NbV2C in Cmcm / PET-OMat-S (machine-learned potential) / arithmetic mean of the Voigt and Reuss shear moduli: 137.2 GPa / E_VRH: 347.5 GPa / VRH Poisson's ratio: 0.266 / isotropic aggregate VP: 7.767 km s⁻¹ / vt (polycrystal): 4.386 km s⁻¹ / elastic Debye temperature θD: 633.8 K
tetragonal Ni4Sr3BaSi4 in I4mm / MACE-MPA-0 (machine-learned potential) / arithmetic mean of the Voigt and Reuss shear moduli: 21.56 GPa / E_VRH: 54.30 GPa / maximum phonon frequency at Γ (simulation cell): 297.0 1/cm / mixing energy relative to BaNiSi and SrNiSi in the P4/nmm structure: 5.820 meV atom⁻¹ / VRH Poisson's ratio: 0.259 / isotropic aggregate VP: 3.889 km s⁻¹
tetragonal PdBaTe in I4_1md / PET-OMAD-S (machine-learned potential) / arithmetic mean of the Voigt and Reuss shear moduli: 22.79 GPa / E_VRH: 60.06 GPa / C11: 82.90 GPa / C12: 31.26 GPa / C13: 41.39 GPa / C33: 107.0 GPa
monoclinic Mg4Ra2Se5S in C2 / PET-MAD-S 1.6 (machine-learned potential) / arithmetic mean of the Voigt and Reuss shear moduli: 27.55 GPa / E_VRH: 69.34 GPa / maximum phonon frequency at Γ (simulation cell): 304.6 1/cm / mixing energy relative to RaMg2S3 and RaMg2Se3 in the Immm structure: 2.634 meV atom⁻¹ / VRH Poisson's ratio: 0.259 / isotropic aggregate VP: 4.106 km s⁻¹
orthorhombic K3FrCl4 in Cmmm / DFT (PBEsol) / arithmetic mean of the Voigt and Reuss shear moduli: 8.42 GPa / E_VRH: 21.64 GPa / VRH Poisson's ratio: 0.285 / isotropic aggregate VP: 3.079 km s⁻¹ / vt (polycrystal): 1.689 km s⁻¹
rhombohedral BiFeTiNaO6 in R3 / SevenNet-0 (machine-learned potential) / arithmetic mean of the Voigt and Reuss shear moduli: 39.82 GPa / E_VRH: 104.3 GPa / C11: 171.9 GPa / C12: 81.72 GPa / C13: 48.23 GPa / C33: 136.2 GPa
tetragonal Al2CaSe4 in I422 / DFT (PBEsol) / arithmetic mean of the Voigt and Reuss shear moduli: 21.30 GPa / E_VRH: 53.82 GPa / C11: 49.41 GPa / C12: 30.08 GPa / C13: 19.65 GPa
orthorhombic ZnPd2Ca2 in Immm / PET-OMAD-S (machine-learned potential) / arithmetic mean of the Voigt and Reuss shear moduli: 30.48 GPa / E_VRH: 79.58 GPa / VRH Poisson's ratio: 0.305 / isotropic aggregate VP: 4.344 km s⁻¹ / vt (polycrystal): 2.300 km s⁻¹ / elastic Debye temperature θD: 278.9 K
CsK2Br3 in P-3m1 / PET-MAD-S 1.6+D3(BJ) (machine-learned potential) / arithmetic mean of the Voigt and Reuss shear moduli: 7.85 GPa / E_VRH: 19.99 GPa / C11: 24.15 GPa / C12: 7.10 GPa / C13: 11.90 GPa / C33: 22.03 GPa
monoclinic AlHg2CuSe3S in Cm / DFT (PBEsol) / arithmetic mean of the Voigt and Reuss shear moduli: 20.24 GPa / E_VRH: 54.84 GPa / maximum phonon frequency at Γ (simulation cell): 386.1 1/cm / mixing energy relative to CuHg2AlS4 and CuHg2AlSe4 in the I-42m structure: 2.313 meV atom⁻¹ / VRH Poisson's ratio: 0.355 / isotropic aggregate VP: 3.691 km s⁻¹
In5GaAs3Bi3 in P3m1 / PET-MAD-S 1.6 (machine-learned potential) / arithmetic mean of the Voigt and Reuss shear moduli: 20.23 GPa / E_VRH: 52.60 GPa / C11: 72.09 GPa / C12: 30.03 GPa / C13: 27.22 GPa / C33: 81.84 GPa
KBa2BiO in P4/mmm / DFT (PBEsol) / arithmetic mean of the Voigt and Reuss shear moduli: 26.38 GPa / E_VRH: 64.42 GPa / C11: 73.83 GPa / C12: 28.76 GPa / C13: 17.12 GPa / C33: 73.28 GPa